Crystal & Symmetry & Method & Result \\
\hline
RbNaMnBr4 & P21/m, no. 11 & r2SCAN+U+rVV10 & EFG V_zz (Rb) -2.62 ×10²¹ V/m²; (V_xx − V_yy)/V_zz at the Rb site 0.06; Rb quadrupolar coupling constant C_Q (absolute value) 8.46 MHz; highest-frequency Rb NQR line 4.23 MHz; EFG V_zz (Na) -0.58 ×10²¹ V/m²; (V_xx − V_yy)/V_zz at the Na site 0.11 \\
EuYTl2 & P4/mmm, no. 123 & r2SCAN & EFG V_zz (Tl) 2.23 ×10²¹ V/m²; (V_xx − V_yy)/V_zz at the Tl site 0.00 \\